HSE06 gives YScTi2O7 in C2 a calculated widest gap near the Fermi level of 5.485 eV and a calculated gap between filled and empty levels of 5.485 eV.